Simulation summary

At the DFT (PBE) level, MnFeCo₂P₂ in Pmn2₁, orthorhombic shows a density of 7.26 g/cm³, an energy above competing phases of 3 meV/atom, a cohesive energy of 4.90 eV/atom and a states at Fermi level of 0.26 per eV per atom.
As measured, Bi2Se3 (R-3m) has a cohesive energy of 2.62 eV per atom (heats of formation). As measured, Bi2Se3 (hexagonal, R-3m) has a density of 7.5 g/cm³ (298 K). According to r2SCAN+rVV10, Bi₂Se₃ in P2₁2₁2₁, orthorhombic has a density of 7.42 g/cm³, an energy above competing phases of 61 meV/atom and a cohesive energy of 3.02 eV/atom.
At the DFT (r2SCAN) level, Mn₂Ta₂O₉ in P1, triclinic shows a density of 7.17 g/cm³, an energy above competing phases of 37 meV/atom and a cohesive energy of 6.24 eV/atom.
At the hybrid DFT (HSE06) level, BaSm2CoO5 in Immm shows a density of 7.37 g/cm³ and an energy above competing phases of -7 meV/atom.
According to DFT (r2SCAN), PaPd₂In in P6₃/mmc, hexagonal has a density of 11.41 g/cm³, an energy above competing phases of 27 meV/atom, a cohesive energy of 4.83 eV/atom and a states at Fermi level of 1.10 per eV per atom.
According to rev-vdW-DF2, Cs₂TiBr₆ in Fm-3m, cubic has a density of 4.38 g/cm³ and an energy above competing phases of -75 meV/atom.
At the DFT (PBE) level, Hf₂RuAl₃ in R-3m, rhombohedral shows a density of 8.82 g/cm³, an energy above competing phases of -5 meV/atom, a cohesive energy of 5.54 eV/atom and a states at Fermi level of 0.89 per eV per atom.
At the DFT (r2SCAN) level, Zn₂(NH₂)P in Cm, monoclinic shows a density of 3.71 g/cm³.
According to DFT (r2SCAN), KGaSn2S6 in P1 has a density of 3.31 g/cm³, an energy above competing phases of 27 meV/atom and a cohesive energy of 3.56 eV/atom.
According to DFT (PBE), Np₂AsPo in R-3m, rhombohedral has a density of 10.82 g/cm³, a cohesive energy of 4.41 eV/atom and a states at Fermi level of 1.85 per eV per atom.
According to DFT (r2SCAN), Cu₃(OH)₂F₄ in P2₁/c, monoclinic has a density of 4.71 g/cm³, an energy above competing phases of 15 meV/atom and a cohesive energy of 3.76 eV/atom.
At the DFT (r2SCAN) level, MgGeO2(OH)2 in P21/c shows a density of 4.38 g/cm³, an energy above competing phases of 33 meV/atom and a cohesive energy of 4.54 eV/atom.
According to DFT (r2SCAN), Tl₂RaTe₄ in P4/nbm, tetragonal has a density of 6.64 g/cm³ and a cohesive energy of 2.80 eV/atom.
According to DFT (r2SCAN), BiCd₂VO₆ in Cmc2₁, orthorhombic has a density of 6.88 g/cm³, an energy above competing phases of -5 meV/atom and a cohesive energy of 4.42 eV/atom.
According to DFT (r2SCAN), Cu₂BeGeSe₄ in I-42m, tetragonal has a density of 5.36 g/cm³, an energy above competing phases of 36 meV/atom, a cohesive energy of 3.63 eV/atom and a states at Fermi level of 0.02 per eV per atom.
According to r2SCAN+U, Tl₂CuMnCl₆ in Cmcm, orthorhombic has a density of 5.14 g/cm³, an energy above competing phases of 22 meV/atom and a states at Fermi level of 0.14 per eV per atom.
At the DFT (r2SCAN) level, Lu₃Os₄Ge₂ in P-62m, hexagonal shows a density of 14.85 g/cm³, an energy above competing phases of 92 meV/atom, a cohesive energy of 6.38 eV/atom and a states at Fermi level of 0.86 per eV per atom.
At the r2SCAN+U level, Cs₃NiO₂(O₂)₂ in P-1, triclinic shows a density of 4.00 g/cm³ and an energy above competing phases of 18 meV/atom.
According to DFT (r2SCAN), KLaTc₂O₆ in Pmma, orthorhombic has a density of 6.28 g/cm³, an energy above competing phases of -79 meV/atom and a cohesive energy of 5.76 eV/atom.
As measured, MnF2 (P42/mnm) has a density of 3.98 g/cm³ (given as specific gravity). At the r2SCAN+U level, MnF2 in Fd-3m shows a density of 1.60 g/cm³.
At the DFT (r2SCAN) level, La₂UO₆ in P-3m1, trigonal shows a density of 7.82 g/cm³, an energy above competing phases of -65 meV/atom and a cohesive energy of 7.05 eV/atom.
According to DFT (r2SCAN), LuAcO2Cl2 in Pmc21 has a density of 7.17 g/cm³ and a cohesive energy of 6.06 eV/atom.
According to DFT (r2SCAN), KLiGeF₆ in F-43m, cubic has a density of 3.30 g/cm³, an energy above competing phases of 29 meV/atom and a cohesive energy of 4.24 eV/atom.
According to DFT (r2SCAN), LiO₃ in Cmcm, orthorhombic has a density of 2.36 g/cm³, an energy above competing phases of 156 meV/atom and a cohesive energy of 3.15 eV/atom.